Formula  Symmetry  System  Theory  Remark  Result
(benzene)(1,3-cyclohexadiene)ruthenium adsorbed on Mo(110), with half a layer of O in threefold hollows (2×1)  -  coverage 0.89 per nm², reacted: split into RuC6H8 (on Mo and O) and C6H6 (unbound), 6 Ru-C bonds opened  vdW-DF2  not checked against measurements; other products may be lower  energy of reactive adsorption from the gas phase, negative for exothermic adsorption -2.29 eV
N5Ta4  I4/m, #87  -  rev-vdW-DF2  -  nearest-neighbor N-N distance 2.936 Å; d_min(N-Ta) 2.078 Å; nearest-neighbor Ta-Ta distance 2.939 Å
freestanding (001)-oriented HfO2 thin film 6 cation layers thick, cut from the ferroelectric orthorhombic Pca2_1 phase  -  polar axis c, 1×2 cell, with 2 × (OH⁻ added on the positive face and H⁺ added on the negative face), doped with 1 Nb for Hf and 1 N for O per 52 Å² cell, dopants in the middle layers  r2SCAN on r2SCAN+rVV10 geometries  not checked against measurements  solution energy (taking up monoclinic NbON and giving off monoclinic HfO2) 0.547 eV per Nb
Cu2O(100) with 5.6 bridging OH per nm² (a model of copper's native oxide)  -  reaction O-H* + Ru(tmm)(CO)3 → O-Ru(CO)3(tmm·H)* (Ru(tmm)(CO)3 = tricarbonyl(trimethylenemethane)ruthenium) at a full inhibitor layer of 3-hexyne (bound by hexyne + H* → C6H11*; 2.8 per nm²), less one molecule per cell,, 1.43 nm² cell  r2SCAN+rVV10  not checked against measurements  TS energy relative to separated reactants 0.66 eV; ΔE‡ (from the adsorbed state) 1.49 eV; increase in TS energy caused by the inhibitor, relative to the uninhibited surface, each at its best site 0.47 eV; reaction energy to the adsorbed products, relative to the separated reactants -0.04 eV